Task: estimate the HISS result for a Si vacancy near the interface of nitrided SiO2 on 4H-SiC(11-20) (2.2 Å into the 4H-SiC from interface 1) (remark: one site in one model; a metastable level in HSE06; a broken-symmetry spin state; the same calculation in HSE06 missed its lab check).
Answer: -1/-2 trap level above the valence band edge of 4H-SiC 2.76 eV